{"compound": "polar orthorhombic (Pca21) Hf0.5Zr0.5O2 with Ge on 6.25% of the cation sites and uncompensated vacancies on 1.56% of the O sites", "system": "stress-free, one quasi-random Hf15Zr15Ge2O63 cell, single domain, axis 1 the long one and 3 along the polarization as counted from fluorite", "method": "DFT-LDA", "remark": "not checked against measurements", "elastic constant C44 [GPa]": 78, "elastic constant C55 [GPa]": 83, "elastic constant C66 [GPa]": 117}